We ran r2SCAN on the Ge_C defect in 3C-SiC (+2 charge state with 2 unpaired e⁻) (remark: rough, as its electronic state depends on the k-points) and found that its shortest Ge–Si interatomic distance is 2.18 angstrom, its bond-stretching force constant k between Ge and its nearest Si neighbor is 17.6 eV/Å², its Ge–Si distance (2nd to 4th nearest Si atoms) is 2.24 angstrom and its Ge–Si stretching force constant for the 2nd to 4th nearest Si atoms is 10.4 eV/Å².